First-principles data

delafossite RhCuO₂ [R3̄m], +2.25% shear strain between [0001] and [1-100]
functional: r2SCAN
remark: doubtful
hole mass (harmonic mean over directions): 2.102 m_e